Simulation summary

- the reaction Ir(acac)(CO)2* → Ir(acac)(CO)* + CO* on Ir(111) precovered with 23.0 B per nm², 1.61 nm² cell, acac: acetylacetonate: r²SCAN+rVV10//rev-vdW-DF2 (remark: the same calculation in rev-vdW-DF2 missed its lab check on clean surfaces' barriers; the layer has a lower arrangement that the search missed; the barrier may be far too high, as the path may not begin at the reactant's lowest pose; the surface itself rearranges; the search may have missed a lower arrangement of the layer; it binds differently on the clean surface) transition-state destabilization relative to the clean surface, both energies referenced to the gas (positive = less stable) 1.19 eV